{"compound": "SiGe", "space_group": "P-6m2", "system": "+1% uniaxial strain along [11-20]", "method": "GFN1-xTB (tight binding)", "lowest optical phonon at the zone centre (negative if imaginary) [cm⁻¹]": 62.61}
{"compound": "cubic diamond (C)", "system": "biaxially strained by +0.5% in the (111) plane", "method": "AIREBO (force field)", "lowest optical phonon at the zone centre (negative if imaginary) [cm⁻¹]": 1609}
{"compound": "TiPrO₂S", "space_group": "P4/mmm, tetragonal", "method": "MACE-MPA-0 (machine-learned potential)", "remark": "not the ground state", "lowest optical phonon at the zone centre (negative if imaginary) [cm⁻¹]": -184.7}
{"compound": "Mg6S3SeTe2", "space_group": "Pmm2", "method": "MACE-MPA-0 (machine-learned potential)", "lowest optical phonon at the zone centre (negative if imaginary) [cm⁻¹]": 39.91}
{"compound": "Cr6C5", "space_group": "C2/m", "method": "PET-OMat-S (machine-learned potential)", "lowest optical phonon at the zone centre (negative if imaginary) [cm⁻¹]": 174.8}
{"compound": "sulvanite-type TaCu₃Te₄", "method": "r2SCAN", "lowest optical phonon at the zone centre (negative if imaginary) [cm⁻¹]": 66.51}
{"compound": "Pb₃BaS₂Se₂", "space_group": "R-3m, rhombohedral", "method": "PET-OMAD-S (machine-learned potential)", "lowest optical phonon at the zone centre (negative if imaginary) [cm⁻¹]": 30.88}
{"compound": "Ga₂InLuO₆", "space_group": "P-3m1, trigonal", "system": "biaxially strained by -1% in the (0001) plane", "method": "PET-OMat-S (machine-learned potential)", "lowest optical phonon at the zone centre (negative if imaginary) [cm⁻¹]": 75.47}
{"compound": "Mg2SnSiN4", "space_group": "I-4", "method": "PET-OMat-S+D3(BJ) (machine-learned potential)", "lowest optical phonon at the zone centre (negative if imaginary) [cm⁻¹]": 222.3}
{"compound": "FeAl2B6", "space_group": "C2/m", "method": "MACE-MPA-0 (machine-learned potential)", "lowest optical phonon at the zone centre (negative if imaginary) [cm⁻¹]": -74.21}
{"compound": "Hg2AsF", "space_group": "P-6m2", "method": "PET-MAD-S 1.6 (machine-learned potential)", "lowest optical phonon at the zone centre (negative if imaginary) [cm⁻¹]": -43.71}
{"compound": "Mg₂SSe", "space_group": "P4/mmm, tetragonal", "system": "under uniaxial strain of +1.5% in the [110] direction", "method": "PBEsol", "lowest optical phonon at the zone centre (negative if imaginary) [cm⁻¹]": 84.01}